First-principles data

Crystal  Symmetry  System  Theory  Electronic DOS in a window of about ±0.4 eV centered on the Fermi energy [states/eV per atom]
IrCoCu₂Al₆  P3m1  substitutional Ni impurity at the Cu site (Ni_Cu) (next to 8 Al and 3 Co), dopant: Ni, 25%  r²SCAN  0.333